Calculated properties

InAlCdS2Te2 [C2] was studied in PET-OMat-S (machine-learned potential), where its arithmetic mean of the Voigt and Reuss shear moduli equals 15.63 GPa, its Young's modulus (Voigt–Reuss–Hill average) equals 39.60 GPa, its Poisson's ratio (Voigt–Reuss–Hill average) equals 0.267, its polycrystalline longitudinal elastic wave velocity vl equals 3.313 km s⁻¹, its speed of sound (shear waves, polycrystal) equals 1.869 km s⁻¹ and its elastic Debye temperature θD equals 198.3 K.

Sr2ScCuO6 (strontium scandium copper oxide) [Fm-3m] was studied in MACE-MPA-0 (machine-learned potential), where its arithmetic mean of the Voigt and Reuss shear moduli equals 62.99 GPa, its Young's modulus (Voigt–Reuss–Hill average) equals 162.0 GPa, its c11 equals 224.9 GPa, its c12 equals 76.64 GPa, its c44 equals 56.49 GPa and its Poisson's ratio (Voigt–Reuss–Hill average) equals 0.286.

Sc5Co4In [P4/mmm] was studied in SevenNet-l3i5 (machine-learned potential), where its arithmetic mean of the Voigt and Reuss shear moduli equals 26.05 GPa, its Young's modulus (Voigt–Reuss–Hill average) equals 71.33 GPa, its c11 equals 148.7 GPa, its c12 equals 73.05 GPa, its c13 equals 66.49 GPa and its c33 equals 116.3 GPa.

Bi3Ca3As2PS3 [Cm] was studied in PET-MAD-S 1.6 (machine-learned potential), where its arithmetic mean of the Voigt and Reuss shear moduli equals 30.04 GPa, its Young's modulus (Voigt–Reuss–Hill average) equals 74.91 GPa, its Poisson's ratio (Voigt–Reuss–Hill average) equals 0.247, its polycrystalline longitudinal elastic wave velocity vl equals 4.030 km s⁻¹, its speed of sound (shear waves, polycrystal) equals 2.337 km s⁻¹ and its elastic Debye temperature θD equals 261.4 K.

Within SevenNet-l3i5 (machine-learned potential), Co3Pt3NiSn intermetallic [Amm2] is found to have an arithmetic mean of the Voigt and Reuss shear moduli of 59.37 GPa, a Young's modulus (Voigt–Reuss–Hill average) of 162.5 GPa, a Poisson's ratio (Voigt–Reuss–Hill average) of 0.368, a polycrystalline longitudinal elastic wave velocity vl of 4.545 km s⁻¹, a speed of sound (shear waves, polycrystal) of 2.075 km s⁻¹ and an elastic Debye temperature θD of 287.9 K.

Cu2MgSiSSe3 [Cm] was studied in PET-MAD-S 1.6 (machine-learned potential), where its arithmetic mean of the Voigt and Reuss shear moduli equals 24.92 GPa, its Young's modulus (Voigt–Reuss–Hill average) equals 66.42 GPa, its Poisson's ratio (Voigt–Reuss–Hill average) equals 0.332, its polycrystalline longitudinal elastic wave velocity vl equals 4.739 km s⁻¹, its speed of sound (shear waves, polycrystal) equals 2.375 km s⁻¹ and its elastic Debye temperature θD equals 287.2 K.

MoAg7 intermetallic [I4/mmm] was studied in MACE-MPA-0 (machine-learned potential) (remark: not the ground state), where its arithmetic mean of the Voigt and Reuss shear moduli equals 30.10 GPa, its Young's modulus (Voigt–Reuss–Hill average) equals 81.20 GPa, its highest Γ-point phonon frequency of the simulation cell equals 162.0 cm-1, its Poisson's ratio (Voigt–Reuss–Hill average) equals 0.349, its polycrystalline longitudinal elastic wave velocity vl equals 3.619 km s⁻¹ and its speed of sound (shear waves, polycrystal) equals 1.744 km s⁻¹.

V4Cd5O12 (vanadium cadmium oxide) [C2/c] was studied in MACE-MPA-0 (machine-learned potential), where its arithmetic mean of the Voigt and Reuss shear moduli equals 42.02 GPa, its Young's modulus (Voigt–Reuss–Hill average) equals 114.2 GPa, its Poisson's ratio (Voigt–Reuss–Hill average) equals 0.359, its polycrystalline longitudinal elastic wave velocity vl equals 5.749 km s⁻¹, its speed of sound (shear waves, polycrystal) equals 2.695 km s⁻¹ and its elastic Debye temperature θD equals 383.2 K.

Within PET-OMat-S (machine-learned potential), HgSiSe [P2_1/m] (remark: doubtful: it relaxed to a cell whose proportions differ from the given one's by over 8%) is found to have an arithmetic mean of the Voigt and Reuss shear moduli of 7.85 GPa, a Young's modulus (Voigt–Reuss–Hill average) of 19.59 GPa, a Poisson's ratio (Voigt–Reuss–Hill average) of 0.248, a polycrystalline longitudinal elastic wave velocity vl of 1.884 km s⁻¹, a speed of sound (shear waves, polycrystal) of 1.090 km s⁻¹ and an elastic Debye temperature θD of 121.9 K.

Within MACE-MPA-0 (machine-learned potential), Sr4Hf3O10 (strontium hafnium oxide) [I4/mmm] is found to have an arithmetic mean of the Voigt and Reuss shear moduli of 84.02 GPa, a Young's modulus (Voigt–Reuss–Hill average) of 210.9 GPa, a c11 of 295.8 GPa, a c12 of 63.61 GPa, a c13 of 75.97 GPa and a c33 of 270.1 GPa.

Co2Pd3Ni3 intermetallic [Pm] was studied in EAM (force field), where its arithmetic mean of the Voigt and Reuss shear moduli equals 51.86 GPa, its Young's modulus (Voigt–Reuss–Hill average) equals 140.5 GPa, its Poisson's ratio (Voigt–Reuss–Hill average) equals 0.355, its polycrystalline longitudinal elastic wave velocity vl equals 4.786 km s⁻¹, its speed of sound (shear waves, polycrystal) equals 2.270 km s⁻¹ and its elastic Debye temperature θD equals 326.4 K.

Within MACE-MPA-0 (machine-learned potential), Ta2Zn intermetallic [Fmmm] is found to have an arithmetic mean of the Voigt and Reuss shear moduli of 48.96 GPa, a Young's modulus (Voigt–Reuss–Hill average) of 131.1 GPa, a Poisson's ratio (Voigt–Reuss–Hill average) of 0.339, a polycrystalline longitudinal elastic wave velocity vl of 3.781 km s⁻¹, a speed of sound (shear waves, polycrystal) of 1.866 km s⁻¹ and an elastic Debye temperature θD of 243.4 K.